DFT results

Task: estimate the r2SCAN result for NiMnSbO6 (P42nm).
Answer: ρ 6.08 g/cm3, E_coh 4.58 eV/atom and electronic density of states at the Fermi level N(EF) 0.088 per eV per atom

Task: estimate the r2SCAN result for Fe4Ni4C (I4/mmm).
Answer: ρ 8.08 g/cm3, energy relative to the most stable decomposition products 146 meV atom⁻¹, E_coh 4.93 eV/atom and electronic density of states at the Fermi level N(EF) 0.60 per eV per atom

Task: estimate the r2SCAN result for hexagonal Fe3GaAs (P-6m2).
Answer: ρ 7.46 g/cm3, energy relative to the most stable decomposition products 235 meV atom⁻¹, E_coh 3.89 eV/atom and electronic density of states at the Fermi level N(EF) 0.46 per eV per atom

As measured, NaBF4 (Cmcm) has a density of 2.47 g/cm³ (293.15 K).
Task: estimate the r2SCAN result for NaBF4 (P6222).
Answer: ρ 2.23 g/cm3, energy relative to the most stable decomposition products 10 meV atom⁻¹ and E_coh 4.97 eV/atom

Q: What does PBE give for orthorhombic MnNiPtCu (Pmmm)?
A: The ρ is 11.84 g/cm3, the energy relative to the most stable decomposition products is 39 meV atom⁻¹, the E_coh is 4.63 eV/atom and the electronic density of states at the Fermi level N(EF) is 0.50 per eV per atom.

Task: estimate the r2SCAN result for Ti3ZnAl6 (Cmmm).
Answer: ρ 3.99 g/cm3, energy relative to the most stable decomposition products 6 meV atom⁻¹, E_coh 4.15 eV/atom and electronic density of states at the Fermi level N(EF) 0.41 per eV per atom

In experiments on RhBi3 (Pnma), the density is 11.34 g/cm³ (powder, 293 K, annealed at 250 C, immersion in CCl4).
Q: What does r²SCAN+rVV10 give for RhBi3 (Pnma)?
A: The ρ is 11.25 g/cm3, the energy relative to the most stable decomposition products is 41 meV atom⁻¹, the E_coh is 3.50 eV/atom and the electronic density of states at the Fermi level N(EF) is 0.53 per eV per atom.

Q: What does r2SCAN give for orthorhombic VIrSi (Pnma) (no spin)?
A: The ρ is 11.01 g/cm3, the E_coh is 6.20 eV/atom and the electronic density of states at the Fermi level N(EF) is 0.308 per eV per atom.

Q: What does r²SCAN+rVV10 give for hexagonal NaNbN2 (P63/mmc)?
A: The ρ is 5.04 g/cm3 and the E_coh is 5.40 eV/atom.

Task: estimate the r2SCAN result for tetragonal YCd2 (I4/mmm).
Answer: ρ 7.18 g/cm3, energy relative to the most stable decomposition products 77 meV atom⁻¹, E_coh 2.39 eV/atom and electronic density of states at the Fermi level N(EF) 0.30 per eV per atom

Task: estimate the r²SCAN+U result for orthorhombic NiFeSiO4 (Imma).
Answer: ρ 5.06 g/cm3 and energy relative to the most stable decomposition products 23 meV atom⁻¹

Q: What does r2SCAN give for orthorhombic RbGd2CuSe4 (Cmcm)?
A: The ρ is 6.01 g/cm3, the energy relative to the most stable decomposition products is -32 meV atom⁻¹ and the E_coh is 4.59 eV/atom.